Simulation summary

Calculations on Co on Al's site in AuAl2 in Fm-3m (rich limits set by the pure elements or spontaneous vacancies, ignoring other compounds) with optB86b-vdW on r2SCAN geometries (remark: not checked against measurements) yield a Co impurity formation energy in the Au-rich limit, referenced to bulk Co of 1.06 eV and a Co impurity formation energy in the Al-rich limit, referenced to bulk Co of 1.72 eV. With PBEsol on r2SCAN geometries, we obtain for Sn_i in TiTaN2 in I4_1/amd (an ordered alloy) (remark: not checked against measurements; it pushes an atom of N off its site) an E_sol(Sn) vs. bulk Sn of 13.32 eV. With PBEsol on r2SCAN geometries, we obtain for an extra Ir atom in densified amorphous SiO2 (charge 0, mean over cells' lowest sites) (remark: not checked against measurements; the glass is a bond-switching model) a solution energy with bulk iridium as the reference state of 5.24 eV and an E_sol vs. isolated Ir atom of -3.13 eV. With PBEsol on r2SCAN geometries, we obtain for Li_V in V2N in P-31m (remark: not checked against measurements) a Li impurity formation energy, referenced to bulk Li and bulk V of 1.35 eV. Calculations on Be_Al in Ti2AlN in P6_3/mmc with PBEsol on r2SCAN geometries (remark: not checked against measurements) yield a Be impurity formation energy, referenced to bulk Be and bulk Al of 1.25 eV. With DD-PBE0 on r2SCAN geometries, we obtain for an additional ruthenium atom in the amorphous WO3 matrix (charge +1, Fermi level at mid-gap, mean over cells' lowest sites) (remark: not checked against measurements; a learned potential made the glass; charge or spin leaves the guest in some cells; an electronic state is unsure; the glass settled further in some cells; this method may prefer other sites) an E_sol vs. isolated Ru atom of -5.56 eV. Calculations on an additional Cd atom in porous low-k organosilicate (SiCOH) containing two CH3 groups for every three Si (charge 0, mean over cells' lowest sites) with DD-PBE0 on r2SCAN geometries (remark: not checked against measurements; the glass is a bond-switching model) yield an E_sol vs. isolated Cd atom of 0.04 eV. Calculations on the V_C–B complex in Ti2CN in I4_1/amd (B next to 6 Ti, including the vacancy's formation, B taken from α-rhombohedral B, removed C referred to the pure element) with PBEsol on rescaled r2SCAN geometries (remark: not checked against measurements) yield an E_sol (no ZPE) of 0.90 eV.